Calculations on a film of TiAl(101) on Hf-ended HfB2(0001) with r2SCAN+rVV10 yield a work of separation of 4.03 J/m2, a W_adh (upper limit 2 × metal surface energy) of 4.03 J/m2, a contact angle (CA) of 14 deg and an equilibrium interface separation d_eq of 2.54 angstrom.

With r2SCAN meta-GGA, we obtain for C54-TiSi2(311) contact on Si(111) with Se_Si at the interface (incorporated dose: 0.43x10^14 at/cm2) (remark: an idealized interface; this method failed its lab check) a dopant-induced shift of the electron Schottky barrier of -0.01 eV.

Calculations on NiGa on InAlP2(001) with r2SCAN meta-GGA yield an energy per unit interface area of 0.70 J/m2.

Calculations on RhSn2 on SiGe(001) with r2SCAN with HSE06 band edges (remark: this method failed its lab check) yield a Φ_Bn of 0.83 eV and a Φ_Bp of 0.21 eV.

Calculations on GaN(0001) covered by ScPt3 with r2SCAN with HSE06 band edges (remark: this method failed its lab check) yield a Φ_Bn of 1.54 eV and a Φ_Bp of 1.62 eV.

Calculations on AlTl/amorphous SiO2 with r2SCAN with HSE06 band edges (remark: a learned potential made the glass; doubtful) yield a Φ_Bp of 5.447 eV.

Calculations on a cubic C(100)/cubic BaO(100) stack with r2SCAN+rVV10 yield a shortest nearest-neighbor distance across the interface of 1.40 angstrom.

With r2SCAN meta-GGA, we obtain for ZnO(000-1) covered by Ni3Si an energy per unit interface area of 1.47 J/m2.

Calculations on an orthorhombic TlF(100)/rhombohedral ZnSnF6(01-12) stack with r2SCAN+rVV10 yield a work of separation of 0.24 J/m2, a shortest nearest-neighbor distance across the interface of 2.90 angstrom and an interface dipole potential of -0.27 eV.

Calculations on amorphous Hf2Ta2O9 on monolayer MoS2 with r2SCAN with hybrid band edges (remark: a learned potential made the glass; this method failed its lab check) yield a ΔE_c (Hf2Ta2O9 minus MoS2) of 1.535 eV and a ΔE_v (barrier for holes from MoS2 into Hf2Ta2O9) of 2.255 eV.

With r2SCAN+rVV10 with HSE06 band edges, we obtain for P63/mmc Os(10-10) on P-3m1 La2O3(01-11) (remark: this method failed a lab check: a barrier's change between two metals on one substrate) a Φ_Bn of 2.32 eV and a Φ_Bp of 2.95 eV.

Calculations on cubic BN(110) on cubic Cs2PtCl6(110) with r2SCAN+rVV10 with HSE06 band edges yield a VBO (BN − Cs2PtCl6) of 0.49 eV and a CBO (BN − Cs2PtCl6) of 3.13 eV.

Calculations on a film of CuAu(101) on PbO(001) with r2SCAN+rVV10 (remark: this method failed a lab check: a work of adhesion's change between two substrates) yield a work of separation of 0.67 J/m2, a W_adh (upper limit 2 × metal surface energy) of 0.67 J/m2 and a contact angle (CA) of 121 deg.

With r2SCAN meta-GGA, we obtain for Cl in an interstitial site at the interface between PtSi(001) and the Si(001) substrate (incorporated dose: 0.84x10^14 at/cm2) (remark: another sort of site lies lower; the Fermi level reaches a band edge; an idealized interface; this method failed its lab check) an electron Schottky barrier height of 0.69 eV and a Φ_Bp of 0.09 eV.

Calculations on AlN(000-1) covered by IrSn with r2SCAN meta-GGA yield an energy per unit interface area of 2.10 J/m2.

With r2SCAN+rVV10, we obtain for a tetragonal ZnSnAs2(110)/tetragonal ZnSnP2(110) stack a work of separation of 1.77 J/m2, a distance between the closest film and substrate atoms of 2.34 angstrom and an interface dipole energy of -0.10 eV.